## amorphous HfO2 with a surface F density of 6.7 nm⁻², reaction [C4H9S]* + Ru(tmm)(CO)3 → [C4H9S]Ru(tmm)(CO)2* + CO (Ru(tmm)(CO)3 = tricarbonyl(trimethylenemethane)ruthenium) at a full inhibitor layer of butanethiol (bound by BuSH + F* → C4H9S* + HF; 4.2 per nm²), less one molecule per cell,, slab cell with a surface area of 1.19 nm²
r2SCAN+rVV10 results
remark: an unconfirmed saddle; one patch of a glass that a learned potential made; the slab has a lower form
qB(reacting S, TS) from Bader charge analysis: -0.64 e
qB(reacting Ru, TS) from Bader charge analysis: 0.84 e
qB(reacting C, TS) from Bader charge analysis: 1.13 e